When the (112) facet of WMo intermetallic in Cmmm is calculated with r²SCAN, the work function φ is 4.35 eV. When Al5Sb3Te3 in Pmm2 is calculated with r²SCAN, the shear modulus of elasticity is 23 GPa and the Young's modulus is 57 GPa. We ran r²SCAN on WRh2Zn intermetallic in Fm-3m and found that its mass density is 13.23 g/cm³, its ΔE vs. competing phases is 242 meV per atom, its cohesive energy is 5.19 eV/atom and its N(EF) is 1.09 per eV per atom. We ran HSE06+D3 on DyK3As2S8 in C2/c and found that its heat of formation is -1.07 eV/atom.